First-principles data

At the DFT (PBEsol) level, a Fe-on-Co substitution (Fe(Co)) (next to 9 Co and 3 Pd) in PdCo5 [R32, rhombohedral] (substituted fraction x = 1/20) shows a density of states within about 0.4 eV of the Fermi level of 0.957 states/eV per atom, a spin polarisation near the Fermi level of -59.87 %, a net spin moment of the cell of 35.37 μB and a largest spin moment on one atom of 2.562 μB.
At the SCAN level, a neutral Nb vacancy defect (Vac(Nb)) in A15 Nb3Ge (32-atom supercell) shows a density of states within about 0.4 eV of the Fermi level of 0.895 states/eV per atom.
At the DFT (PBEsol) level, a W-on-Ta substitution (W(Ta)) (3-fold site) in ordered Ta0.5Nb0.5N [P-6, hexagonal] (with 11.1% tungsten) shows a density of states within about 0.4 eV of the Fermi level of 0.163 states/eV per atom.
At the DFT (PBEsol) level, a (100) film of InGaO3 (about 13 Å thick (on the ordered crystal's own axes)) shows a lattice constant a of 3.230 Å, a lattice constant b of 6.015 Å, a mean distance to the nearest neighbour of 1.907 Å and a height between the outermost atoms of 10.62 Å.
According to r2SCAN+SOC, the (100) surface of LaSH [P4/nmm] (12.2 Å film) (remark: doubtful: it includes the strain energy of another functional's geometry) has a surface energy of 1.0 J/m2.
According to DFT-LDA, AlCo4CuSe8 [F-43m, cubic] (remark: doubtful: it includes the strain energy of another functional's geometry) has a formation energy of -0.4 eV/atom.
At the Stillinger-Weber (force field) level, Zn6SeTe5 [C2] shows a bulk modulus of 60 GPa.
At the rSCAN level, the (11-20) face of ordered Sc0.5Al0.5N [R3m, rhombohedral] (6.6 Å thick) shows an electron affinity of 2.2 eV.